Relaxed structures from a DFT study of these cases:
- the reaction YCl3(PEt3)* + PEt3(g) → YCl3(PEt3)2* at a top Y atom (originally bonded to 5 O) on bare bixbyite Y2O3(111)
- the reaction YCl3(PEt3)2* + 3 H* (on O) → Y vacancy holding 3 H + YCl3(PEt3)2(g) at a top Y atom (originally bonded to 5 O) on bare bixbyite Y2O3(111)
- the reaction Y* + 3 HCl(g) + 2 PEt3(g) → Y vacancy holding 3 H + YCl3(PEt3)2(g) at a top Y atom (originally bonded to 5 O) on bare bixbyite Y2O3(111)
- the etch reaction 1/2 Y2O3(s) + 3 HCl(g) + 2 PEt3(g) → YCl3(PEt3)2(g) + 1.5 H2O(g) of bulk Y2O3 (Ia-3)
- a top Y atom (originally bonded to 5 O) carrying 3 Cl and 1 PEt3 (the surface has 3 H on its O atoms) on bare bixbyite Y2O3(111)
- a top Y atom (originally bonded to 5 O) carrying 3 Cl and 2 PEt3 (the surface has 3 H on its O atoms) on bare bixbyite Y2O3(111)

They can include metastable forms and reference structures, such as a clean host or a free molecule. Learned potentials proposed many of the starting structures, and made any amorphous part.

A slab (C12Cl3H33O72P2Y48), relaxed in r2SCAN+rVV10 with the first 40 atoms held:
170
Lattice="14.9658 0 0 -7.4829 12.9608 0 0 0 27.5" pbc="T T F"
O -0.028 6.558 6
O -1.793 9.699 6
O 1.81 9.658 6
O 3.585 6.307 6.317
O -3.818 6.697 6.316
O 0.222 12.912 6.317
O 9.199 3.11 6.449
O 7.665 6.412 6.45
O 10.955 0.029 6.457
O 5.573 3.434 6.451
O 2.027 3.454 6.459
O 9.457 9.473 6.458
Y -0.003 8.639 6.75
Y 7.278 2.026 6.811
Y 9.565 5.29 6.811
Y 5.596 5.64 6.811
Y -1.866 5.791 6.893
Y 3.394 8.45 6.894
Y -1.538 11.675 6.894
Y 11.103 2.109 7.04
Y 3.754 2.286 7.041
Y 1.62 5.534 7.039
Y 7.582 8.562 7.041
Y -3.504 8.785 7.039
Y 1.873 11.597 7.039
Y 0.318 2.337 7.259
Y -5.621 11.512 7.259
Y 5.294 12.068 7.259
O 1.976 0.774 7.368
O 13.301 1.325 7.368
O 7.161 10.857 7.368
O 5.379 0.816 7.641
O 11.563 4.25 7.64
O 5.496 7.889 7.642
O -0.355 4.382 7.806
O 3.86 10.463 7.805
O -3.515 11.071 7.805
O -1.696 7.598 8.076
O 1.743 7.694 8.076
O -0.058 10.624 8.076
O 7.573 2.301 8.989
O 5.667 5.272 8.964
O 9.215 5.389 8.975
O 10.998 1.923 9.233
O 3.604 2.481 9.201
O 7.835 8.561 9.205
O 1.976 5.147 9.349
O -4.056 8.649 9.369
O -5.801 11.645 9.434
O 5.521 12.15 9.44
O 2.037 12.154 9.357
O 0.259 2.092 9.459
Y 2.134 0.874 9.809
Y 5.601 1.323 9.821
Y 11.051 4.176 9.778
Y 5.855 7.432 9.801
Y 7.179 10.657 9.797
Y 13.091 1.366 9.921
Y 0.003 4.326 10.002
Y 7.436 4.333 9.998
Y -3.736 10.793 10.012
Y 3.721 10.782 9.995
Y 3.912 4.485 10.177
Y 1.805 7.295 10.214
Y 9.378 7.275 10.24
Y -2.148 7.767 10.209
Y 0.305 10.964 10.246
Y 9.12 1.171 10.294
O -0.301 6.525 10.609
O 5.478 9.432 10.623
O 1.983 9.487 10.642
O -1.696 9.945 10.59
O -2.002 3.486 10.706
O -3.455 12.946 10.678
O 11.342 6.134 10.819
O 3.926 6.743 10.777
O 7.152 0.109 10.881
O 5.713 3.241 11
O 7.422 6.349 11.037
O 9.295 3.437 11.08
O 1.652 1.022 11.943
O 7.525 10.983 11.945
H 9.335 3.826 11.99
O 13.048 0.917 12.131
O 0.323 4.233 12.238
O -3.975 10.523 12.23
O 3.831 11.088 12.157
O 9.528 0.577 12.325
O 3.328 4.355 12.328
O 9.592 7.75 12.446
O 0.271 10.741 12.598
O 1.618 7.356 12.725
O -2.007 7.839 12.675
Y -0.335 6.329 12.783
Y -1.839 10.094 12.779
Y -1.52 3.104 12.937
Y 3.784 6.514 12.946
Y 2.229 9.652 12.932
Y 5.64 9.863 12.859
Y 11.184 6.266 12.996
Y -3.959 12.79 12.973
Y 1.872 2.833 13.125
Y 5.329 3.372 13.138
Y 9.033 9.904 13.127
Y 0.029 0.014 13.194
Y 7.495 0.094 13.154
Y 7.663 6.572 13.271
Y 3.777 12.867 13.34
O 9.366 4.944 13.43
O 5.709 5.53 13.375
O 4.076 8.546 13.479
O 7.236 2.381 13.582
O -2.023 5.129 13.585
O -1.96 12.148 13.572
O 3.782 1.92 13.703
O 7.279 8.675 13.67
O 0.042 2.051 14.032
O -5.72 11.897 14.013
O 5.774 11.802 14.246
O 2.671 11.218 14.52
Cl 11.33 2.42 14.573
Y 8.657 3.366 14.814
H 5.76 11.572 15.18
H 2.183 11.518 15.292
H 4.94 4.934 15.527
H 10.301 6.468 15.5
H -3.037 7.253 15.556
Cl 8.706 0.638 15.69
H 4.861 1.484 15.664
H 3.823 3.572 15.857
H -2.646 4.893 15.856
Cl 7.746 5.757 15.907
C -3.789 6.687 16.124
C 4.333 4.438 16.294
H 6.075 0.469 16.383
C 5.381 1.282 16.608
H 3.569 5.149 16.622
C 11.79 5.4 16.67
H -4.16 7.346 16.91
P 6.451 2.742 16.95
H 12.521 2.71 17.054
H 3.786 0.01 17.305
P 10.614 4.14 17.348
H -2.437 5.629 17.447
C 5.223 4.021 17.463
H 10.67 1.123 17.617
C 4.378 0.852 17.672
H 5.786 4.887 17.817
H 3.676 1.65 17.924
C 11.87 2.905 17.908
H 4.62 3.651 18.296
C 11.256 1.6 18.404
H 7.52 1.235 18.463
C 7.309 2.305 18.54
H 8.285 2.796 18.499
H 9.112 6.663 18.469
H 4.87 0.533 18.593
H 12.036 0.905 18.721
H 12.485 3.373 18.686
H 8.072 5.285 18.726
C 10.175 4.837 19.012
C 8.977 5.774 19.085
H 10.595 1.76 19.259
H 11.076 5.323 19.404
H 9.997 3.967 19.654
C 6.622 2.64 19.859
H 5.647 2.163 19.952
H 6.475 3.716 19.972
H 8.81 6.096 20.116
H 7.236 2.305 20.699

A slab (C12Cl3H33O72P2Y48), relaxed in r2SCAN+rVV10 with the first 40 atoms held:
170
Lattice="14.9658 0 0 -7.4829 12.9608 0 0 0 27.5" pbc="T T F"
O -0.028 6.558 6
O -1.793 9.699 6
O 1.81 9.658 6
O 3.585 6.307 6.317
O -3.818 6.697 6.316
O 0.222 12.912 6.317
O 9.199 3.11 6.449
O 7.665 6.412 6.45
O 10.955 0.029 6.457
O 5.573 3.434 6.451
O 2.027 3.454 6.459
O 9.457 9.473 6.458
Y -0.003 8.639 6.75
Y 7.278 2.026 6.811
Y 9.565 5.29 6.811
Y 5.596 5.64 6.811
Y -1.866 5.791 6.893
Y 3.394 8.45 6.894
Y -1.538 11.675 6.894
Y 11.103 2.109 7.04
Y 3.754 2.286 7.041
Y 1.62 5.534 7.039
Y 7.582 8.562 7.041
Y -3.504 8.785 7.039
Y 1.873 11.597 7.039
Y 0.318 2.337 7.259
Y -5.621 11.512 7.259
Y 5.294 12.068 7.259
O 1.976 0.774 7.368
O 13.301 1.325 7.368
O 7.161 10.857 7.368
O 5.379 0.816 7.641
O 11.563 4.25 7.64
O 5.496 7.889 7.642
O -0.355 4.382 7.806
O 3.86 10.463 7.805
O -3.515 11.071 7.805
O -1.696 7.598 8.076
O 1.743 7.694 8.076
O -0.058 10.624 8.076
O 7.575 2.3 8.99
O 5.668 5.272 8.964
O 9.214 5.388 8.975
O 10.998 1.923 9.234
O 3.606 2.481 9.202
O 7.834 8.56 9.206
O 1.976 5.146 9.349
O -4.057 8.647 9.368
O -5.802 11.644 9.433
O 5.521 12.149 9.44
O 2.037 12.157 9.359
O 0.259 2.091 9.458
Y 2.134 0.872 9.806
Y 5.602 1.323 9.823
Y 11.052 4.176 9.778
Y 5.855 7.432 9.804
Y 7.179 10.657 9.799
Y 13.091 1.365 9.922
Y 0.003 4.325 10
Y 7.438 4.335 9.998
Y -3.737 10.79 10.009
Y 3.722 10.784 9.998
Y 3.912 4.486 10.177
Y 1.805 7.296 10.213
Y 9.377 7.274 10.242
Y -2.149 7.767 10.209
Y 0.306 10.966 10.247
Y 9.122 1.172 10.298
O -0.301 6.525 10.605
O 5.477 9.432 10.625
O 1.983 9.489 10.64
O -1.695 9.945 10.588
O -2.002 3.484 10.705
O -3.455 12.942 10.67
O 11.339 6.134 10.817
O 3.924 6.745 10.774
O 7.154 0.114 10.89
O 5.719 3.241 11.002
O 7.423 6.347 11.043
O 9.295 3.439 11.086
O 1.646 1.013 11.937
O 7.525 10.979 11.948
H 9.333 3.811 12.001
O 13.044 0.917 12.136
O 0.325 4.229 12.235
O -3.977 10.519 12.225
O 3.832 11.094 12.16
O 9.529 0.585 12.334
O 3.328 4.359 12.326
O 9.59 7.745 12.447
O 0.272 10.746 12.599
O 1.616 7.359 12.722
O -2.004 7.839 12.671
Y -0.334 6.328 12.778
Y -1.838 10.094 12.776
Y -1.519 3.099 12.938
Y 3.779 6.516 12.944
Y 2.23 9.652 12.931
Y 5.64 9.862 12.862
Y 11.18 6.262 12.995
Y -3.962 12.784 12.96
Y 1.874 2.829 13.115
Y 5.333 3.381 13.136
Y 9.034 9.9 13.131
Y 0.031 0.011 13.198
Y 7.498 0.097 13.16
Y 7.662 6.565 13.284
O 5.703 5.538 13.368
Y 3.775 12.868 13.353
O 9.369 4.942 13.465
O 4.075 8.547 13.478
O 7.237 2.395 13.629
O -2.022 5.126 13.564
O -1.961 12.149 13.562
O 3.788 1.915 13.665
O 7.28 8.67 13.676
O 0.05 2.048 14.03
O -5.717 11.893 14.015
O 5.775 11.8 14.249
O 2.679 11.206 14.524
Cl 11.35 2.425 14.617
Y 8.668 3.365 14.857
H 5.761 11.569 15.182
H 2.199 11.502 15.302
H 5.11 1.33 15.361
H -3.02 7.345 15.366
H 10.297 6.609 15.497
H 5 4.851 15.588
Cl 8.751 0.627 15.693
H -2.644 4.986 15.72
H 3.851 3.484 15.756
Cl 7.682 5.705 15.928
C -3.727 6.818 16.023
C 4.335 4.318 16.279
H 6.044 0.296 16.402
C 5.364 1.152 16.408
H 3.556 5.022 16.587
C -3.098 5.531 16.554
H -3.884 12.918 16.724
H -3.989 7.516 16.819
P 6.396 2.566 16.99
H 3.368 1.645 17.134
H 12.551 2.844 17.093
C 4.088 0.825 17.174
H -2.295 5.769 17.262
P 10.703 4.351 17.369
C 5.132 3.82 17.483
H 10.651 1.375 17.804
H 5.67 4.659 17.93
C 11.939 3.112 17.957
H 4.273 0.592 18.225
H 4.471 3.398 18.247
H 9.383 7.037 18.306
H 7.604 1.087 18.41
C 11.289 1.863 18.543
C 6.937 1.924 18.633
H 12.599 3.595 18.687
H 8.293 5.752 18.755
H 12.047 1.146 18.866
H 8.477 3.403 18.916
C 10.388 5.221 18.982
C 9.239 6.223 19.015
H 6.07 1.521 19.164
H 11.331 5.702 19.266
H 10.67 2.099 19.413
C 7.654 2.963 19.48
H 10.212 4.435 19.723
H 6.987 3.773 19.779
H 9.146 6.658 20.012
H 8.065 2.519 20.39

A slab (C12Cl3H33O72P2Y48), relaxed in r2SCAN+rVV10 with the first 40 atoms held:
170
Lattice="14.9658 0 0 -7.4829 12.9608 0 0 0 27.5" pbc="T T F"
O -0.028 6.558 6
O -1.793 9.699 6
O 1.81 9.658 6
O 3.585 6.307 6.317
O -3.818 6.697 6.316
O 0.222 12.912 6.317
O 9.199 3.11 6.449
O 7.665 6.412 6.45
O 10.955 0.029 6.457
O 5.573 3.434 6.451
O 2.027 3.454 6.459
O 9.457 9.473 6.458
Y -0.003 8.639 6.75
Y 7.278 2.026 6.811
Y 9.565 5.29 6.811
Y 5.596 5.64 6.811
Y -1.866 5.791 6.893
Y 3.394 8.45 6.894
Y -1.538 11.675 6.894
Y 11.103 2.109 7.04
Y 3.754 2.286 7.041
Y 1.62 5.534 7.039
Y 7.582 8.562 7.041
Y -3.504 8.785 7.039
Y 1.873 11.597 7.039
Y 0.318 2.337 7.259
Y -5.621 11.512 7.259
Y 5.294 12.068 7.259
O 1.976 0.774 7.368
O 13.301 1.325 7.368
O 7.161 10.857 7.368
O 5.379 0.816 7.641
O 11.563 4.25 7.64
O 5.496 7.889 7.642
O -0.355 4.382 7.806
O 3.86 10.463 7.805
O -3.515 11.071 7.805
O -1.696 7.598 8.076
O 1.743 7.694 8.076
O -0.058 10.624 8.076
O 7.574 2.302 8.988
O 5.669 5.275 8.963
O 9.215 5.391 8.977
O 10.998 1.923 9.233
O 3.603 2.481 9.2
O 7.835 8.559 9.207
O 1.977 5.149 9.347
O -4.059 8.645 9.371
O -5.801 11.646 9.434
O 5.522 12.15 9.44
O 2.037 12.152 9.354
O 0.26 2.093 9.458
Y 2.134 0.875 9.811
Y 5.602 1.32 9.82
Y 11.051 4.175 9.779
Y 5.856 7.434 9.802
Y 7.181 10.658 9.799
Y 13.093 1.366 9.918
Y 0.006 4.327 10.001
Y 7.438 4.335 9.997
Y -3.737 10.791 10.011
Y 3.722 10.783 9.996
Y 3.912 4.486 10.172
Y 1.807 7.296 10.215
Y 9.376 7.275 10.25
Y -2.151 7.764 10.211
Y 0.304 10.961 10.247
Y 9.117 1.167 10.291
O -0.299 6.527 10.609
O 5.479 9.433 10.625
O 1.986 9.487 10.644
O -1.698 9.941 10.588
O -1.999 3.488 10.703
O -3.456 12.945 10.674
O 11.338 6.131 10.825
O 3.928 6.743 10.779
O 7.149 0.104 10.881
O 5.714 3.243 10.987
O 7.415 6.349 11.049
O 9.295 3.434 11.081
O 1.655 1.029 11.947
O 7.528 10.985 11.947
H 9.328 3.808 11.995
O 13.058 0.917 12.128
O 0.332 4.234 12.237
O -3.977 10.524 12.226
O 3.835 11.087 12.16
O 9.527 0.552 12.311
O 3.334 4.356 12.325
O 9.594 7.749 12.457
O 0.268 10.728 12.595
O 1.624 7.354 12.729
O -2.01 7.836 12.677
Y -0.333 6.331 12.783
Y -1.84 10.09 12.778
Y -1.512 3.107 12.931
Y 3.786 6.515 12.946
Y 2.231 9.655 12.934
Y 5.643 9.867 12.86
Y 11.182 6.254 13.003
Y -3.955 12.788 12.966
Y 1.879 2.839 13.136
Y 5.336 3.363 13.118
Y 9.036 9.906 13.134
Y 0.035 0.018 13.196
Y 7.505 0.086 13.16
Y 7.66 6.577 13.288
Y 3.781 12.873 13.332
O 9.34 4.958 13.45
O 5.707 5.517 13.411
O 4.079 8.548 13.482
O 7.242 2.367 13.557
O -2.015 5.129 13.581
O -1.958 12.145 13.569
O 3.794 1.917 13.692
O 7.28 8.682 13.677
O 0.047 2.054 14.039
O -5.715 11.901 14.015
O 5.772 11.809 14.248
Cl 11.26 2.471 14.455
O 2.643 11.247 14.512
Y 8.618 3.377 14.827
H 5.765 11.581 15.182
H 2.167 11.547 15.291
H 4.98 4.699 15.451
H 4.795 1.293 15.628
H 10.447 6.275 15.555
H -2.84 6.936 15.645
Cl 8.693 0.68 15.726
H 3.093 2.945 15.942
H 12.323 4.547 15.978
Cl 7.776 5.801 15.961
H 2.663 4.651 16.202
C -3.644 6.436 16.199
C 4.777 4.237 16.426
H 6.13 0.609 16.508
C 3.31 3.832 16.542
C 5.299 1.313 16.6
P 6.113 2.963 16.703
C 11.819 5.108 16.768
H 12.823 2.061 16.936
H -3.988 7.119 16.977
H 11.349 1.103 17.068
H 5.013 5.046 17.124
P 10.456 4.036 17.415
H -3.461 12.801 17.512
C 12.08 1.679 17.637
H 3.021 3.615 17.571
H -2.415 5.285 17.564
C 4.355 0.861 17.711
H 3.462 1.481 17.783
H 12.589 1.002 18.328
H 9.163 5.858 18.267
H 8.369 2.18 18.432
C 11.402 2.801 18.417
C 6.44 3.17 18.504
H 6.822 4.189 18.618
H 4.838 0.861 18.69
C 9.748 5.082 18.766
H 7.067 1.133 18.951
C 7.45 2.152 19.022
H 12.14 3.342 19.017
H 10.676 2.378 19.119
H 5.5 3.112 19.063
H 9.022 4.446 19.28
H -3.512 6.335 19.292
C 10.717 5.692 19.774
H 7.703 2.343 20.067
H 11.257 4.93 20.336
H 10.174 6.305 20.496

A slab (C12Cl3H33O72P2Y48), relaxed in r2SCAN+rVV10 with the first 40 atoms held:
170
Lattice="14.9658 0 0 -7.4829 12.9608 0 0 0 27.5" pbc="T T F"
O -0.028 6.558 6
O -1.793 9.699 6
O 1.81 9.658 6
O 3.585 6.307 6.317
O -3.818 6.697 6.316
O 0.222 12.912 6.317
O 9.199 3.11 6.449
O 7.665 6.412 6.45
O 10.955 0.029 6.457
O 5.573 3.434 6.451
O 2.027 3.454 6.459
O 9.457 9.473 6.458
Y -0.003 8.639 6.75
Y 7.278 2.026 6.811
Y 9.565 5.29 6.811
Y 5.596 5.64 6.811
Y -1.866 5.791 6.893
Y 3.394 8.45 6.894
Y -1.538 11.675 6.894
Y 11.103 2.109 7.04
Y 3.754 2.286 7.041
Y 1.62 5.534 7.039
Y 7.582 8.562 7.041
Y -3.504 8.785 7.039
Y 1.873 11.597 7.039
Y 0.318 2.337 7.259
Y -5.621 11.512 7.259
Y 5.294 12.068 7.259
O 1.976 0.774 7.368
O 13.301 1.325 7.368
O 7.161 10.857 7.368
O 5.379 0.816 7.641
O 11.563 4.25 7.64
O 5.496 7.889 7.642
O -0.355 4.382 7.806
O 3.86 10.463 7.805
O -3.515 11.071 7.805
O -1.696 7.598 8.076
O 1.743 7.694 8.076
O -0.058 10.624 8.076
O 7.575 2.3 8.988
O 5.669 5.274 8.963
O 9.215 5.392 8.977
O 10.999 1.922 9.233
O 3.604 2.48 9.201
O 7.835 8.559 9.207
O 1.977 5.149 9.347
O -4.059 8.645 9.371
O -5.801 11.646 9.433
O 2.036 12.153 9.356
O 5.522 12.15 9.44
O 0.26 2.093 9.459
Y 2.134 0.874 9.81
Y 5.603 1.32 9.82
Y 11.051 4.175 9.779
Y 5.856 7.434 9.802
Y 7.18 10.658 9.798
Y 13.092 1.366 9.921
Y 0.005 4.326 10.001
Y 7.439 4.334 9.995
Y -3.737 10.791 10.011
Y 3.721 10.785 9.996
Y 3.913 4.486 10.171
Y 1.807 7.295 10.214
Y -2.15 7.764 10.211
Y 0.304 10.962 10.247
Y 9.119 1.169 10.294
Y 9.377 7.274 10.25
O -0.299 6.527 10.609
O 5.477 9.434 10.623
O 1.985 9.487 10.641
O -1.698 9.942 10.589
O -1.999 3.488 10.704
O -3.455 12.944 10.674
O 11.339 6.131 10.825
O 3.928 6.743 10.778
O 7.15 0.107 10.885
O 5.716 3.242 10.988
O 7.415 6.347 11.048
O 9.294 3.435 11.08
O 1.654 1.025 11.945
O 7.528 10.984 11.946
H 9.329 3.816 11.993
O 13.054 0.917 12.132
O 0.332 4.234 12.236
O -3.978 10.524 12.227
O 3.833 11.09 12.16
O 9.527 0.563 12.318
O 3.334 4.355 12.322
O 9.595 7.747 12.457
O 0.268 10.73 12.596
O 1.623 7.354 12.728
O -2.009 7.836 12.677
Y -0.333 6.33 12.784
Y -1.84 10.09 12.779
Y -1.511 3.107 12.934
Y 3.785 6.513 12.946
Y 2.23 9.651 12.931
Y 5.642 9.867 12.857
Y 11.184 6.252 13.005
Y -3.958 12.786 12.966
Y 1.878 2.836 13.13
Y 5.333 3.365 13.119
Y 9.035 9.903 13.132
Y 0.033 0.016 13.195
Y 7.502 0.088 13.161
Y 7.66 6.573 13.286
Y 3.775 12.87 13.343
O 9.345 4.947 13.437
O 5.702 5.516 13.416
O 4.08 8.546 13.475
O 7.231 2.365 13.583
O -2.014 5.129 13.583
O -1.959 12.145 13.571
O 3.791 1.917 13.692
O 7.278 8.679 13.671
O 0.049 2.052 14.036
O -5.717 11.898 14.015
O 5.773 11.807 14.248
Cl 11.29 2.469 14.488
O 2.654 11.225 14.516
Y 8.629 3.375 14.833
H 5.768 11.569 15.18
H 2.179 11.524 15.296
H 4.899 1.291 15.545
H 5.073 4.671 15.522
H 10.477 6.132 15.532
Cl 8.75 0.673 15.709
H -2.843 6.856 15.695
Cl 7.787 5.796 15.94
H 3.147 2.995 15.989
H -2.565 4.529 16.18
C -3.67 6.366 16.223
H 2.774 4.692 16.367
H 6.188 0.563 16.459
C 5.359 1.271 16.539
C 4.879 4.207 16.499
C 3.406 3.837 16.637
P 6.187 2.904 16.744
C 11.796 5.089 16.899
H 10.876 7.081 16.93
H 11.977 2.131 17.013
H 5.147 5.006 17.197
H -3.413 12.71 17.343
P 10.464 3.915 17.436
C 4.355 0.777 17.579
H 3.441 1.366 17.594
H 3.141 3.562 17.659
H -2.527 5.335 17.751
C 11.464 2.436 17.927
H 10.745 1.639 18.139
H 8.354 1.91 18.485
H 8.358 5.883 18.515
H 4.768 0.777 18.59
C 6.481 3.003 18.561
H 6.919 3.989 18.745
H 9.872 6.711 18.828
H 6.98 0.911 18.905
H -1.816 3.411 18.914
C 7.417 1.901 19.046
C 12.462 2.578 19.072
H 5.526 2.969 19.096
C 9.987 4.557 19.107
H 13.064 1.671 19.155
C 9.239 5.885 19.155
H 9.379 3.768 19.561
H 10.9 4.628 19.704
H 11.967 2.728 20.032
H 7.646 2.017 20.108
H 8.927 6.102 20.179

A molecule (C12Cl3H30P2Y), relaxed in r2SCAN+rVV10:
48
C12Cl3H30P2Y
Y -0.159 0.164 -0.106
Cl 0.787 -0.374 -2.361
Cl -2.602 0.605 0.119
Cl 1.265 0.17 1.963
P 0.729 2.948 -0.326
C 0.439 3.805 -1.928
C -0.844 3.361 -2.626
C 2.535 3.131 -0.054
C 3.375 2.16 -0.875
C 0.055 4.09 0.946
C -1.436 4.377 0.803
H 0.45 4.886 -1.751
H 1.302 3.577 -2.56
H -1.722 3.497 -1.995
H -0.789 2.304 -2.892
H -0.999 3.928 -3.546
H 2.807 4.171 -0.264
H 2.697 2.96 1.014
H 4.439 2.351 -0.723
H 3.171 2.242 -1.944
H 3.175 1.128 -0.582
H 0.636 5.017 0.91
H 0.265 3.616 1.91
H -1.786 4.986 1.638
H -2.022 3.456 0.788
H -1.649 4.926 -0.115
P -0.524 -2.701 0.306
C -0.635 -3.202 2.066
C -1.818 -2.555 2.78
C -2.046 -3.367 -0.48
C -2.359 -4.838 -0.23
C 0.828 -3.746 -0.363
C 2.209 -3.268 0.078
H 0.301 -2.882 2.53
H -0.677 -4.294 2.133
H -1.826 -2.83 3.836
H -1.766 -1.466 2.719
H -2.77 -2.865 2.348
H -2.867 -2.727 -0.147
H -1.931 -3.167 -1.55
H -1.555 -5.488 -0.577
H -3.268 -5.127 -0.76
H -2.52 -5.039 0.83
H 0.662 -4.786 -0.067
H 0.744 -3.695 -1.453
H 2.404 -2.257 -0.281
H 2.308 -3.26 1.165
H 2.985 -3.921 -0.323

A molecule (C12Cl3H30P2Y), relaxed in r2SCAN+rVV10:
48
C12Cl3H30P2Y
Y 0.006 0.137 -0.067
Cl -1.735 -0.259 1.697
Cl 0.092 2.372 -1.159
Cl 1.665 -1.605 -0.786
P -1.673 -1.202 -2.071
C -3.358 -0.542 -2.382
C -3.359 0.855 -2.997
C -0.89 -1.31 -3.734
C -0.056 -0.094 -4.128
C -1.986 -2.977 -1.711
C -2.875 -3.224 -0.497
H -3.899 -1.251 -3.019
H -3.863 -0.527 -1.413
H -2.957 0.843 -4.01
H -4.375 1.247 -3.05
H -2.759 1.551 -2.409
H -0.251 -2.196 -3.697
H -1.677 -1.514 -4.468
H -0.633 0.83 -4.103
H 0.788 0.031 -3.449
H 0.343 -0.218 -5.136
H -2.417 -3.43 -2.611
H -1 -3.427 -1.564
H -3.885 -2.843 -0.657
H -2.477 -2.74 0.395
H -2.955 -4.293 -0.298
P 1.657 0.79 2.272
C 3.391 1.329 1.998
C 3.503 2.667 1.273
C 0.922 2.086 3.354
C 0.182 3.196 2.612
C 1.84 -0.6 3.461
C 2.67 -1.768 2.938
H 3.904 1.362 2.966
H 3.866 0.54 1.407
H 3.133 3.485 1.891
H 4.544 2.883 1.03
H 2.932 2.668 0.343
H 0.226 1.556 4.01
H 1.718 2.489 3.991
H 0.816 3.704 1.887
H -0.674 2.792 2.07
H -0.191 3.94 3.317
H 2.269 -0.197 4.385
H 0.822 -0.925 3.693
H 3.707 -1.477 2.767
H 2.275 -2.149 1.995
H 2.672 -2.584 3.661
